Fe<sub>2</sub>CuGe<sub>2</sub>(211) surface (Pmma, #51) by r2SCAN -> work function φ 4.5 eV
Y<sub>35</sub>ScMo<sub>6</sub>O<sub>72</sub> (P1, #1) by r2SCAN -> E<sub>form</sub> -3.6 eV per atom
MgGa<sub>2</sub>SnN<sub>4</sub> (Pmn2<sub>1</sub>, #31) by r²SCAN+rVV10 -> calculated E<sub>gap</sub> 1.8 eV
NaNbO<sub>3</sub> (phase Q) by r²SCAN+rVV10 -> net magnetic moment μ 0.0 μB per atom
PrYMg<sub>4</sub> (F-43m, #216) by r2SCAN -> density 3.38 g/cc, energy above the lowest-energy combination of other phases 20 meV/atom, electronic DOS g(E<sub>F</sub>) 1.08 per eV per atom
Sc<sub>4</sub>In<sub>2</sub>O<sub>9</sub> (P-3c1, #165), boron interstitial defect by r2SCAN -> net cell magnetic moment change ΔM for one added B atom 0.00 Bohr magnetons
Ga24ZrGe5O48 (P2/m) by r²SCANh -> net magnetic moment μ 0.0 μB per atom
LaAgSi<sub>2</sub> (Cmcm, #63) by r2SCAN -> average vacancy-set energy 1.25 eV
ordered Mg<sub>0.75</sub>Cd<sub>0.25</sub>Se (P-43m, #215) by DD-r²SCANH with spin-orbit coupling -> lowest direct band-to-band transition energy minus band gap in DD-r2SCANH 0.00 eV
Mg<sub>5</sub>Ag<sub>3</sub>(112) surface (I4/mcm, #140) by r2SCAN -> work function φ 3.7 eV
LiPd<sub>3</sub>Si<sub>2</sub> (Imm2, #44) by r2SCAN -> density 6.73 g/cc, energy above the lowest-energy combination of other phases -9 meV/atom, cohesive energy (E<sub>coh</sub>) 4.51 eV per atom, electronic DOS g(E<sub>F</sub>) 0.21 per eV per atom
MnFe3Si4 (R3), (10-11) surface by r2SCAN -> ΔE_H* (r2SCAN) -0.253 eV